diffusion of Sn along the Cu(111)–α-Al2O3(0001) coincidence boundary, Al2O3 being Al-terminated, matched at 13:4 surface cells, rotated by 13.9°, Al2O3 strained by -4.2% and -4.2% / RPBE (remark: the same calculation in r2SCAN missed its lab check; an idealized interface; metastable, as the host can rebuild around the defect; may depend on the cell's width; the cell's two interfaces act on each other across the thin layer) / migration barrier of the Sn interstitial or interstitialcy (along [-101]): 1.46 eV / migration barrier of the Sn interstitial or interstitialcy (along [1-21]): 1.46 eV